Ti4Te5S [C2/m], on the lattice of Zr4Te5S by r2SCAN meta-GGA (remark: doubtful: the result may have an error that comes from the set-up or the analysis) => average Ti-site bond length (first coordination sphere) 2.739 Å
PtTi3S4Te4 [P2/m, #10] by r²SCAN+rVV10 (remark: doubtful: the result may have an error that comes from the set-up or the analysis) => average Ti-site bond length (first coordination sphere) 2.574 Å
Ti5Te6Se2 [C2/m, #12] by DFT (PBEsol) => average Ti-site bond length (first coordination sphere) 2.766 Å
Ti5Te8 [C2/m, #12] by r2SCAN meta-GGA => average Ti-site bond length (first coordination sphere) 2.818 Å
Ti7HfB4N4 [Cm, #8] by r2SCAN meta-GGA => average Ti-site bond length (first coordination sphere) 2.178 Å
WTiTa2N2 [P2_1/m, #11] by r2SCAN meta-GGA => average Ti-site bond length (first coordination sphere) 2.180 Å
Ti2Mo2S3Te5 [P3m1, #156] by r²SCAN+rVV10 (remark: doubtful: a label or description may not fit the structure that was computed) => average Ti-site bond length (first coordination sphere) 2.626 Å